First-principles data

[HSE06//r²SCAN+rVV10] Si(110), with one H on each top Si atom, after replacing 7.2 H per nm² by Cl, removal of one surface atom as SiCl2(g), 1.25 nm² cell (remark: not checked against measurements; an upper bound): E_removal (easiest site found, any ligands from the surface) = 3.52 eV
[rev-vdW-DF2//r²SCAN+rVV10] initially bare Cu(110), after adsorbing 2.8 H per nm², removal of one surface atom as Cu(g), 0.72 nm² cell (remark: not checked against measurements; an upper bound): E_removal (easiest site found, any ligands from the surface) = 3.91 eV